polar orthorhombic (Pca21) ZrO2 with Ba on 3.12% of the cation sites and compensating vacancies on 1.56% of the O sites ((111) film at +2% biaxial strain, one quasi-random Zr31BaO63 cell, lowest unconstrained path found for polarization reversal in 32 formula units) was studied in HSE06 on r²SCAN+rVV10 geometries, where its calculated band gap (at the transition state) equals 5.29 eV.